{"compound": "clean (111) surface of silver", "system": "band of the antisymmetric N-C stretch of CH3 bonded to N (mixed with the rock of CH3 bonded to N; one mode per cell) at the reacting site after the step SiMe3(NMe2) → SiMe3* + NMe2*, cell covering 1.2 square nanometres", "method": "rev-vdW-DF2", "remark": "the product may have lower forms", "mean bond length ⟨r⟩ of the stretching bonds [Å]": 1.461}